Simulation summary

[PET-MAD-S 1.6 (machine-learned potential)] InLiO (P4/mmm), -0.8% biaxial strain in the (110) plane: E_strain = 1.651 meV atom⁻¹, ⟨σ∥⟩ (tension positive) = -2.660 GPa
[PBE] Ti4CrFe2Ni (R3m): lattice parameter a = 4.227 Å, lattice parameter c = 20.57 Å, mass per unit volume = 6.479 g/cc, average nearest-neighbor distance = 2.543 Å
[PBE] Hf3SnO8 (Cmmm): volume = 11 A^3/atom
[PBE] HgCdSe2 (P3m1), 1 GPa (remark: without LO-TO splitting): top zone-centre optical mode = 176 cm⁻¹
[r2SCAN] α-AlH3, -2.4% biaxial (0001) strain at constant perpendicular cell length (remark: doubtful): directionally averaged hole effective mass (harmonic mean) = 1.549 mₑ
[LDA] BN, 2D sheet, uniaxial ε = +2.4% along the shortest lattice translation: ionization potential = 6.1 eV
[PBEsol] SnSi5 (P3m1): enthalpy of formation = 0.1 eV atom⁻¹
[PBEsol] epsilon-LiV2O5: enthalpy of formation = -2.4 eV atom⁻¹